Computed values

With mBJ, we obtain for Pb₄Se₃Sn₂Te₃ (C2/m, no. 12) (remark: doubtful) a directionally averaged hole effective mass (harmonic mean) of 0.135 m0.
With DFT (r2SCAN), we obtain for Br₂Cl₂FrK₂Rb (P2/m, no. 10) (remark: doubtful) a directionally averaged hole effective mass (harmonic mean) of 1.684 m0.
Calculations on Ca₂MnO₄ (Pbam, no. 55) with DFT (r2SCAN) yield a directionally averaged hole effective mass (harmonic mean) of 2.224 m0 and a largest on-site spin moment of 2.703 Bohr magnetons. In experiments on Ca2MnO4 (K2NiF4 type), the ordered moment is 2 μB (for Mn, neutron diffraction).
Calculations on HgIn₄P₄S (R3m, no. 160) with DFT (LDA) (remark: doubtful: the gap is so narrow that the bands may be inverted) yield a directionally averaged hole effective mass (harmonic mean) of 0.086 m0.
Calculations on HfIn₄O₁₂Sn₂ (P1, no. 1) with DFT (PBEsol) (remark: doubtful) yield a directionally averaged hole effective mass (harmonic mean) of 3.674 m0.
Calculations on Al₃Ga₂P₃Sb₂ (Cm, no. 8) with DFT (r2SCAN) yield a directionally averaged hole effective mass (harmonic mean) of 0.309 m0 and an alloy formation enthalpy from the Cm parent compounds Ga₂Al₃Sb₅ and Ga₂Al₃P₅ of 33.98 meV atom⁻¹.
With AM05, we obtain for BeGeLiNaSe₄ (I4̄, no. 82) a directionally averaged hole effective mass (harmonic mean) of 0.641 m0.
With DFT (PBEsol), we obtain for B8P2As2BiSb3 (Pm) a directionally averaged hole effective mass (harmonic mean) of 0.244 m0 and an alloy formation enthalpy from the R3m parent compounds B₄PAsSb₂ and B₄PAsBi₂ of 1.087 meV atom⁻¹.
Calculations on Ba2Al3GaO8 (P3) with SOGGA11 (remark: doubtful) yield a directionally averaged hole effective mass (harmonic mean) of 2.617 m0.
With DFT (PBEsol), we obtain for Al₄Cu₄S₄Se₃Te (P1, no. 1) (remark: doubtful) a directionally averaged hole effective mass (harmonic mean) of 0.444 m0.
Calculations on Mg₂S₅Se₂Te₃Zn₈ (Pm, no. 6) with DFT (r2SCAN) yield a directionally averaged hole effective mass (harmonic mean) of 0.362 m0 and an alloy formation enthalpy from the R3m parent compounds MgZn₄SeTe₄ and MgZn₄SeS₄ of 9.442 meV atom⁻¹.
With WC, we obtain for GeO₈SiZn₄ (I4̄, no. 82) a directionally averaged hole effective mass (harmonic mean) of 3.184 m0.
Calculations on a freestanding sheet of Br₆GePb₂ (P3̄1m, no. 162) (1 layer) with rVV10 yield a directionally averaged hole effective mass (harmonic mean) of 2.501 m0.
With EV93, we obtain for CuO₄Sr (P1̄, no. 2) (remark: doubtful) a directionally averaged hole effective mass (harmonic mean) of 3.403 m0.
With r²SCAN+D3(BJ), we obtain for Zn3AsPO8 (P1) a directionally averaged hole effective mass (harmonic mean) of 2.019 m0, a highest zone-center phonon frequency of the computed cell of 1101 cm-1 and an alloy formation enthalpy from the P1̄ parent compounds Zn₃P₂O₈ and Zn₃As₂O₈ of -0.496 meV atom⁻¹.
Calculations on Ba4Sr2N3H3 (C2/m) with DFT (PBEsol) yield a directionally averaged hole effective mass (harmonic mean) of 1.033 m0, a G_VRH of 22.04 GPa, a Young's modulus (Voigt–Reuss–Hill average) of 55.06 GPa, a highest zone-center phonon frequency of the computed cell of 743.0 cm-1, an alloy formation enthalpy from the P3̄m1 parent compounds Ba₂NH and Sr₂NH of 3.153 meV atom⁻¹ and a Voigt-Reuss-Hill Poisson ratio ν_VRH of 0.249.